Simulation summary

GeSn5N8 (Pm) by DFT-PBE (remark: doubtful: the gap is so narrow that the bands may be inverted) => mean electron effective mass 0.11 m_e
Al4P3As (Amm2) by PET-OMat-S (machine-learned potential) => volume 21.5 Å³/atom
ZnMg4O5 (Immm), in the Mg4CdO5 lattice by DFT-PBE => hole mass (harmonic mean over directions) 2.417 m_e
AlInScN3 (P3m1), biaxial ε∥ = +2%, (0001) plane by GW (G₀W₀@PBE) => calculated smallest direct gap 3.147 eV